Calculated properties

When ScMg₂Zn in F-43m is calculated with r2SCAN, the enthalpy of formation is -0.14 eV/atom. We ran r2SCAN on CoNiSi in Pnma and found that its enthalpy of formation is -0.41 eV/atom. We ran r2SCAN on Na₃Ba₂Si₂ in Cmmm and found that its enthalpy of formation is -0.28 eV/atom. When tetradymite-type Bi₂TeSe₂ is calculated with HSE06+D3, the enthalpy of formation is -0.34 eV/atom. Measurements on it find a formation enthalpy of -128 kJ/mol. When Hg₂ZnSe₂S in Cmc2₁ is calculated with r²SCAN+rVV10, the enthalpy of formation is -0.44 eV/atom. When TiV₂C in P4/nmm is calculated with r2SCAN, the enthalpy of formation is -0.49 eV/atom. We ran r²SCAN+U on Bi2NiO6 in P312 and found that its enthalpy of formation is -0.98 eV/atom. When Cu₂GeS₃ in Cmc2₁ is calculated with HSE06, the enthalpy of formation is -0.43 eV/atom. Measurements on Cu2GeS3 (Cc) find a formation enthalpy of -213.7 kJ/mol (298 K, EMF). We ran r²SCAN+rVV10 on HfGe in Pnma and found that its enthalpy of formation is -0.72 eV/atom. When K₃I₂Br in P-3m1 is calculated with r2SCAN, the enthalpy of formation is -1.80 eV/atom. When IrAl₃ in P6₃/mmc is calculated with r2SCAN, the enthalpy of formation is -0.75 eV/atom. When Ti₂AlN MAX phase is calculated with r2SCAN, the enthalpy of formation is -1.29 eV/atom. When ScTe in P6₃/mmc is calculated with r²SCAN+rVV10, the enthalpy of formation is -1.35 eV/atom. When La7Se8 in Fm-3m is calculated with r²SCAN+rVV10, the enthalpy of formation is -2.27 eV/atom. When Ge2MoO6 in C2/c is calculated with r²SCAN+U+rVV10, the enthalpy of formation is -1.84 eV/atom. When Ga₃O₃(AsO₄) in R3m is calculated with r²SCAN+rVV10, the enthalpy of formation is -1.86 eV/atom.